near-interface O vacancy plus N at the 4H-SiC(0001)/Al2O3 interface, a-Al2O3, 0.8 Å from interface 1 with the Si-terminated (0001) face of 4H-SiC / HSE06 (remark: one site in one model; one charge is only metastable; the glass itself may hold the carrier; this method missed its lab check) / transition level above valence band of 4H-SiC (+1/0): -0.57 eV
amorphous In-Ga-Zn oxide (In:Ga:Zn = 10:1:1), In atom (bonded to 5 O at 2.04 to 2.55 Å), defect-free, quenched sample 7 / LAK on r²SCAN geometries (remark: such values missed their lab check, which had only other elements; a learned potential made the glass) / quadrupole coupling C_Q of ¹¹⁵In: 303 MHz